DFT results

According to RPBE, RuAl (CsCl prototype), Σ5 (310)[001] symmetric tilt GB, Sn on Ru site (one solute atom per 0.84 nm²) (remark: not checked against measurements) has a segregation energy at the most stable site, relative to a substitutional site in bulk RuAl (negative = favorable segregation) of -1.04 eV.